{"formula": "lutetium gallium garnet (Lu3Ga5O12)", "sg": "Ia-3d", "xc": "r2SCAN meta-GGA", "B/G ratio": 1.98, "longitudinal sound velocity vL [km/s]": 6.24, "speed of sound (transverse waves) [km/s]": 3.43, "average acoustic velocity [km/s]": 3.82, "Debye temperature TD [K]": 507, "amorphous limit of the lattice thermal conductivity [W/(m·K)]": 1.4}
{"formula": "MnSr5S6", "sg": "C2/m", "xc": "r2SCAN+rVV10", "B/G ratio": 1.66, "longitudinal sound velocity vL [km/s]": 5.27, "speed of sound (transverse waves) [km/s]": 3.04, "average acoustic velocity [km/s]": 3.38, "Debye temperature TD [K]": 342, "amorphous limit of the lattice thermal conductivity [W/(m·K)]": 0.73}
{"formula": "IrRh4V", "sg": "Cmmm", "xc": "r2SCAN meta-GGA", "remark": "metallic, and in good metals electrons carry most of the heat", "B/G ratio": 1.72, "longitudinal sound velocity vL [km/s]": 6.21, "speed of sound (transverse waves) [km/s]": 3.55, "average acoustic velocity [km/s]": 3.95, "Debye temperature TD [K]": 492, "amorphous limit of the lattice thermal conductivity [W/(m·K)]": 1.3}
{"formula": "MnCa4F10", "sg": "R-3m", "xc": "r2SCAN+U", "B/G ratio": 2.25, "longitudinal sound velocity vL [km/s]": 6.58, "speed of sound (transverse waves) [km/s]": 3.48, "average acoustic velocity [km/s]": 3.89, "Debye temperature TD [K]": 492, "amorphous limit of the lattice thermal conductivity [W/(m·K)]": 1.4}
{"formula": "In2BiS4", "sg": "Imma", "xc": "r2SCAN+rVV10", "remark": "metallic, and in good metals electrons carry most of the heat", "B/G ratio": 6.25, "longitudinal sound velocity vL [km/s]": 3.75, "speed of sound (transverse waves) [km/s]": 1.36, "average acoustic velocity [km/s]": 1.55, "Debye temperature TD [K]": 156, "amorphous limit of the lattice thermal conductivity [W/(m·K)]": 0.41}
{"formula": "CuC4ONH7Cl", "sg": "C2/m", "xc": "r2SCAN+rVV10", "B/G ratio": 3.49, "longitudinal sound velocity vL [km/s]": 3.14, "speed of sound (transverse waves) [km/s]": 1.43, "average acoustic velocity [km/s]": 1.61, "Debye temperature TD [K]": 223, "amorphous limit of the lattice thermal conductivity [W/(m·K)]": 0.72}
{"formula": "Al6Sc5Y", "sg": "Immm", "xc": "r2SCAN meta-GGA", "remark": "metallic, and in good metals electrons carry most of the heat", "B/G ratio": 1.83, "longitudinal sound velocity vL [km/s]": 6.39, "speed of sound (transverse waves) [km/s]": 3.59, "average acoustic velocity [km/s]": 4.00, "Debye temperature TD [K]": 440, "amorphous limit of the lattice thermal conductivity [W/(m·K)]": 1.0}
{"formula": "RhMgTeO6", "sg": "P-31c", "xc": "r2SCAN meta-GGA", "B/G ratio": 1.98, "longitudinal sound velocity vL [km/s]": 6.27, "speed of sound (transverse waves) [km/s]": 3.44, "average acoustic velocity [km/s]": 3.84, "Debye temperature TD [K]": 511, "amorphous limit of the lattice thermal conductivity [W/(m·K)]": 1.5}
{"formula": "CuBaPS4", "sg": "I-4", "xc": "r2SCAN+rVV10", "B/G ratio": 3.43, "longitudinal sound velocity vL [km/s]": 3.95, "speed of sound (transverse waves) [km/s]": 1.81, "average acoustic velocity [km/s]": 2.04, "Debye temperature TD [K]": 206, "amorphous limit of the lattice thermal conductivity [W/(m·K)]": 0.48}
{"formula": "PtPd2Mg3Y3", "sg": "P-62m", "xc": "r2SCAN meta-GGA", "remark": "metallic, and in good metals electrons carry most of the heat", "B/G ratio": 3.55, "longitudinal sound velocity vL [km/s]": 4.15, "speed of sound (transverse waves) [km/s]": 1.88, "average acoustic velocity [km/s]": 2.12, "Debye temperature TD [K]": 227, "amorphous limit of the lattice thermal conductivity [W/(m·K)]": 0.57}
{"formula": "As2P", "sg": "C2/m", "xc": "r2SCAN+rVV10", "B/G ratio": 1.49, "longitudinal sound velocity vL [km/s]": 3.36, "speed of sound (transverse waves) [km/s]": 2.00, "average acoustic velocity [km/s]": 2.22, "Debye temperature TD [K]": 224, "amorphous limit of the lattice thermal conductivity [W/(m·K)]": 0.47}
{"formula": "WO(PO4)", "sg": "C2/c", "xc": "r2SCAN+U", "B/G ratio": 1.33, "longitudinal sound velocity vL [km/s]": 5.31, "speed of sound (transverse waves) [km/s]": 3.25, "average acoustic velocity [km/s]": 3.59, "Debye temperature TD [K]": 463, "amorphous limit of the lattice thermal conductivity [W/(m·K)]": 1.2}